- Ag2CdSnTe4 (I-4), temperature: 300, bands: hse06, carriers: holes, doping: 19: phonons at Γ and the response to a field (r²SCAN) static dielectric constant ε_s (AMSET input) 13.7, effective polar phonon energy 17 meV
- rhombohedral Tl3HfS2 (No. 160): r²SCAN+rVV10, for the best-conducting or the mean polarisation (remark: above a zero of ε1 at 2.63 eV that is too damped to count) energy ħω_pl of the lowest plasma resonance (highest-conductivity or mean polarisation) 11.62 eV
- zinc-blende Ge0.5Si0.5: DFT (PBEsol) refractive index √ε_∞ (PBEsol) 4.13, lowest momentum-conserving phonon energy for the band-edge transition 12.1 meV
- trigonal LiSrAsO4 (No. 159): r2SCAN meta-GGA shear modulus of elasticity 38 GPa, Young's modulus 96 GPa
- trigonal Mg3IrPt2Bi3 (No. 156): r²SCAN+rVV10 calculated bandgap 0.0 eV
- Al6As4O15 (C2/c): HSE06 hybrid DFT calculated bandgap 5.2 eV
- tetragonal NaCu2SbSe4 (No. 121): HSE06 hybrid DFT formation energy per atom -0.4 eV atom⁻¹
- Tl2Ni2O7 (Fd-3m), temperature: 900, bands: hse06, carriers: electrons, doping: 19: r²SCAN's bands fitted to HSE06's (with spin-orbit coupling) E_CBM − E_VBM of the bands used (HSE06+SOC) 2.21 eV